First-principles data

At the r²SCAN level, Cu on Si's site in Si2N2O [Cmc21] (net spin 3 μB at charge 0 and 2 μB at charge -1) (remark: this method missed its lab check) shows an ε(-1/0) − E_v of 0.95 eV and an E_c − ε(-1/0) of 4.68 eV.
According to DD-RSH-CAM, interstitial Pt in WO3 [P21/c] (remark: a lower state may be missing; spin-orbit coupling matters here, and is left out; less sure for a partly filled d or f shell; the carriers may be the host's own; a charge may not be stable; this method missed its lab check) has an ε(+4/+5) − E_v of 1.22 eV and an E_c − ε(+4/+5) of 2.64 eV.
According to HISS, a vacancy–calcium defect pair (VGa–CaGa) in monoclinic gallium(III) oxide (on Ga bonded to 4 O at 1.84 Å on average and Ga bonded to 6 O at 2.00 Å on average, magnetization 2 μB per cell at charge 0 and 1 μB per cell at charge -1) (remark: the same atoms are lower as another defect; this method missed its lab check) has an ε(-1/0) − E_v of 2.35 eV and an E_c − ε(-1/0) of 3.04 eV.
At the HSE06 level, a substitutional zinc impurity at the titanium site (ZnTi) in tetragonal STO [I4/mcm] (overall spin moment 1 μB when the defect charge is -1, 0 μB when it is -2) (remark: one charge is never the lowest (negative U); depends on the cell's size; the host itself traps this carrier about as well; may include a distortion of the host itself) shows an ε(-2/-1) − E_v of 0.32 eV and an E_c − ε(-2/-1) of 3.03 eV.